Calculated properties

Q: What does PBE give for ordered Si0.5Ge0.5 (space group #1) (under 2.5 GPa)?
A: The first-shell Ge bond distance (max.) is 2.499 Å and the volumetric change is -3.380 %.